YCu₂GeSi [I4mm] by DFT (r2SCAN) -> distance between the nearest copper and silicon atoms 2.36 angstrom, distance between the nearest germanium and silicon atoms 2.40 angstrom, distance between the nearest yttrium and germanium atoms 3.07 angstrom
Cu₆GaSn [P6̄m2] by DFT (r2SCAN) -> optical dielectric constant (real part, 633 nm) -3.0, imaginary dielectric function ε2(633 nm) 5.9